Calculations on tetragonal TcAlSi (I4mm) with r2SCAN+rVV10 yield a B0 of 209 GPa.